TiSnTe4 [Cmc21] (on the lattice of HfSnTe4) was studied in HSE06, where its calculated minimum direct band gap equals 0.766 eV.

Bi2InS4I [C2/m] was studied in PET-MAD-S 1.6 (machine-learned potential), where its bulk modulus equals 28 GPa.

Within HSE06@PBE, CaZn2O3 [P3m1] is found to have a calculated minimum direct band gap of 2.938 eV.

Within PBEsol, strontium copper germanide (Sr2CuGe) [R3m, #160] is found to have a degree of spin polarisation around E_F of -3.23 %, a highest spin moment of any atom of 0.025 μ_B, a Hill-averaged Poisson ratio of 0.290, a polycrystalline P-wave velocity of 3.011 km/s, a polycrystalline shear wave velocity of 1.637 km/s and an elastic Debye temperature θ_D of 171.8 K.

Ag7Al intermetallic [Fmmm, #69] (under +1.5% shear between [010] and [100]) was studied in r2SCAN+SOC, where its DOS near E_F (about ±0.2 eV) equals 0.272 states/eV per atom, its energy difference ΔE with respect to the unstrained lattice equals 0.599 meV per atom and its shear component of the stress tensor equals 0.768 GPa.

Within HSE06, zinc copper oxide (ZnCu2O3) [Cmmm, #65] (remark: doubtful: it includes the strain energy of another functional's geometry) is found to have a formation enthalpy of -0.51 eV per atom.

Pb5HgSSe5 [R3, #146] was studied in AM05 (remark: doubtful: it includes the strain energy of another functional's geometry), where its formation enthalpy equals -0.38 eV per atom.

Within PET-OMat-S (machine-learned potential), HfZr4Zn5 intermetallic [P4/mmm, #123] (-0.8% strain applied along the [100] axis) is found to have an energy difference ΔE with respect to the unstrained lattice of 0.181 meV per atom and a σ_uniaxial (tensile > 0) of -0.397 GPa.